First-principles data

With DFT (PBEsol), we obtain for a (100) slab of BiScS₃ (P2₁/m) (slab thickness = 18.3 Å) an ionization energy of 6.55 eV. Calculations on a (010) slab of SnBaS₃ (Pnma) (slab thickness = 5.9 Å) with DFT-LDA yield an ionization energy of 5.50 eV. Calculations on a (100) slab of TaZn₂N₃ (Cmc2₁) (slab thickness = 9.7 Å) with DFT (r2SCAN) yield an ionization energy of 5.81 eV. Calculations on S_P⁰ in a sheet of AuPS₂ (simulation box of 32 atoms) with MS0 (remark: doubtful) yield an ionization energy of 5.37 eV. With r²SCAN-L, we obtain for a (010) slab of HgCdBeTe₃ (Cm) (slab thickness = 10.9 Å) an ionization energy of 5.23 eV. With DFT (PBEsol), we obtain for a (11-20) slab of Zn₄MgS₃Te₂ (R3m) (slab thickness = 4.0 Å) an ionization energy of 5.98 eV. Calculations on a (010) slab of BiScCa₂O₆ (P2₁/c) (slab thickness = 11.5 Å) with MS1 yield an ionization energy of 6.08 eV. With hybrid DFT (HSE06), we obtain for a (100) slab of Ag₃LiCl₄ (I-42m) (slab thickness = 5.8 Å) an ionization energy of 8.04 eV. With DFT (r2SCAN), we obtain for a (11-20) slab of CsClF₆ (R-3m) (slab thickness = 14.3 Å) an ionization energy of 7.97 eV. Calculations on a (010) slab of indium sulphide (Fddd) (slab thickness = 8.0 Å) with HISS yield an ionization energy of 6.88 eV. With WC, we obtain for a (11-20) slab of Hg₂CdMgTe₄ (R3m) (slab thickness = 9.2 Å) an ionization energy of 5.17 eV. With HSE06+D3(BJ), we obtain for a two-dimensional crystal of Ga₂SeS (Pm) (1L) an ionization energy of 6.53 eV. Calculations on a (010) slab of Cd₄S₃Te (Cm) (slab thickness = 10.6 Å) with r²SCAN+rVV10 yield an ionization energy of 5.98 eV. Calculations on a (11-20) slab of IrLaSbO₆ (P312) (slab thickness = 10.6 Å) with hybrid DFT (HSE06) yield an ionization energy of 5.54 eV. With DFT (PBEsol), we obtain for the (100) surface of Sr2CeO4 (Pbam) (6.1 Å film) an ionization energy of 4.71 eV. With DFT-LDA, we obtain for a sheet of PbMnBr4 (P2/m) (2 layers) an ionization energy of 6.19 eV. Calculations on the (11-20) surface of V3AgS6 (R-3) (8.2 Å film) with hybrid DFT (HSE06) yield an ionization energy of 5.90 eV. Calculations on a (11-20) slab of ZnCd₃S₄ (R3m) (slab thickness = 4.0 Å) with hybrid DFT (HSE06) yield an ionization energy of 6.66 eV. With HSE12, we obtain for a (110) slab of HgCu₂GeSe₂Te₂ (Fmm2) (slab thickness = 11.9 Å) an ionization energy of 5.10 eV. Calculations on the (11-20) surface of Ga3BN3P (P3m1) (4.8 Å film) with hybrid DFT (HSE06) yield an ionization energy of 5.83 eV. With hybrid DFT (HSE06), we obtain for a (010)-cut slab of CdTlSb (slab thickness of about 10 Å) (remark: doubtful: this k-mesh is coarse for a metal) an ionization energy of 4.17 eV. Calculations on a (001) slab of strontium selenite (P2₁/m) (slab thickness = 6.2 Å) with hybrid DFT (HSE06) yield an ionization energy of 6.51 eV. Calculations on V_Sr⁰ in a sheet of CaSr₂I₆ (simulation box of 45 atoms) with DFT-LDA yield an ionization energy of 6.49 eV. With HISS+SOC, we obtain for a sheet of In2HfSe3 (P21/m) (1 layer) an ionization energy of 4.61 eV. With r²SCAN+SOC, we obtain for a sheet of Mn2GeBr6 (C2/m) (1 layer) an ionization energy of 6.50 eV. With optB88-vdW, we obtain for the (001) surface of LaSbO4 (C2/c) (6.1 Å film) an ionization energy of 5.68 eV. With DFT (r2SCAN), we obtain for the (110) surface of Sr2CdPAs (Cmc21) (12.6 Å film) an ionization energy of 2.86 eV. Calculations on the (11-20) surface of Y2LuScO6 (P-6m2) (5.4 Å film) with DFT (r2SCAN) yield an ionization energy of 4.51 eV. With HISS, we obtain for a (100) slab of Sr₃NaSb₂H (Immm) (slab thickness = 9.4 Å) an ionization energy of 2.69 eV. With MVS, we obtain for a (100) slab of AlGa₂P₂Sb (Imm2) (slab thickness = 8.0 Å) an ionization energy of 5.77 eV. With hybrid DFT (HSE06), we obtain for a (100) slab of Cs₂N₃Br (P4/mbm) (slab thickness = 12.5 Å) an ionization energy of 5.73 eV. Calculations on a (110) slab of cesium iodate (Pmn2₁) (slab thickness = 15.0 Å) with DFT (PBEsol) yield an ionization energy of 5.76 eV.